Computed values

(001)-oriented polar orthorhombic ZrO2 (space group Pca2_1) between short-circuited (110)-oriented tungsten electrodes, 8 cation planes thick, bcc W strained to fit the film, abrupt single-domain model, polarization counted from cubic fluorite, with 1 O removed for each outermost cation at its top interface, polarized toward the top interface, planes counted from the interface that the polarization points away from / r2SCAN+rVV10 (remark: not checked against measurements) / out-of-plane polar displacement of cations relative to anions in cation layer 2 0.21 Å / out-of-plane polar displacement of cations relative to anions in cation layer 3 0.22 Å / out-of-plane polar displacement of cations relative to anions in cation layer 4 0.23 Å / out-of-plane polar displacement of cations relative to anions in cation layer 5 0.23 Å / out-of-plane polar displacement of cations relative to anions in cation layer 6 0.22 Å / out-of-plane polar displacement of cations relative to anions in cation layer 7 0.21 Å
(001)-oriented polar orthorhombic Hf0.5Zr0.5O2 (space group Pca2_1) between short-circuited (0001)-oriented titanium electrodes, 8 cation planes thick, ordered alloy, hcp Ti strained to fit the film, abrupt single-domain model, polarization counted from cubic fluorite, planes counted from the interface that the polarization points away from / r2SCAN+rVV10 (remark: not checked against measurements; the film became distorted at an interface) / out-of-plane polar displacement of cations relative to anions in cation layer 2 0.26 Å / out-of-plane polar displacement of cations relative to anions in cation layer 3 0.27 Å / out-of-plane polar displacement of cations relative to anions in cation layer 4 0.27 Å / out-of-plane polar displacement of cations relative to anions in cation layer 5 0.27 Å / out-of-plane polar displacement of cations relative to anions in cation layer 6 0.26 Å / out-of-plane polar displacement of cations relative to anions in cation layer 7 0.18 Å